With LDA, we obtain for gallium replacing germanium (Ga_Ge) in monoclinic PdGeS3 [C2/m] (on 1 of 6 sublattice sites) a theoretical widest gap near the Fermi level of 0.878 eV and a theoretical gap between filled and empty levels of 0.000 eV.

With PBEsol, we obtain for a (11-20)-oriented surface of rhombohedral GaAl3BAs5 [R3m] (3.9 Å thick) an electron affinity of 3.9 eV.